Simulation summary

CrLaF6 (#225) by DFT (PBEsol) -> Poisson's ratio (Hill average) 0.337
AlLa3O (#221) by DFT (r2SCAN) -> Poisson's ratio (Hill average) 0.253, longitudinal speed of sound in a polycrystal 4.600 km/s, transverse speed of sound in a polycrystal 2.645 km/s, elastic Debye temperature 297.1 K
NiCu3Se4 (#215) by MACE-MPA-0 (machine-learned potential) -> Poisson's ratio (Hill average) 0.271, longitudinal speed of sound in a polycrystal 2.921 km/s, transverse speed of sound in a polycrystal 1.637 km/s, elastic Debye temperature 194.5 K
Fe5Ge3 (#229) by MACE-MPA-0 (machine-learned potential) -> Poisson's ratio (Hill average) 0.308, longitudinal speed of sound in a polycrystal 5.234 km/s, transverse speed of sound in a polycrystal 2.757 km/s, elastic Debye temperature 400.2 K
Sc6Mg2O (#225) by DFT (PBEsol) -> Poisson's ratio (Hill average) 0.231, longitudinal speed of sound in a polycrystal 6.363 km/s, transverse speed of sound in a polycrystal 3.762 km/s, elastic Debye temperature 455.1 K
ordered Mo0.5W0.5SSe (#10) by rev-vdW-DF2 -> Poisson's ratio (Hill average) 0.212
Al4ScLa (#216) by DFT (PBEsol) -> Poisson's ratio (Hill average) 0.263
PbSn3Au2Sr3 (#8) by MACE-MPA-0 (machine-learned potential) -> Poisson's ratio (Hill average) 0.326, longitudinal speed of sound in a polycrystal 2.680 km/s, transverse speed of sound in a polycrystal 1.361 km/s, elastic Debye temperature 145.6 K
CoCaNaH6 (#216) by DFT (PBEsol) -> Poisson's ratio (Hill average) 0.214, longitudinal speed of sound in a polycrystal 5.943 km/s, transverse speed of sound in a polycrystal 3.586 km/s, elastic Debye temperature 564.8 K
Sc4Ge3 (#220) by DFT (PBEsol) -> Poisson's ratio (Hill average) 0.243
ScKTeS (#12) by DFT (r2SCAN) -> Poisson's ratio (Hill average) 0.297, longitudinal speed of sound in a polycrystal 3.916 km/s, transverse speed of sound in a polycrystal 2.105 km/s, elastic Debye temperature 229.4 K
Cd4RhY (#216) by PET-OMat-S (machine-learned potential) -> Poisson's ratio (Hill average) 0.302, longitudinal speed of sound in a polycrystal 3.952 km/s, transverse speed of sound in a polycrystal 2.104 km/s, elastic Debye temperature 253.9 K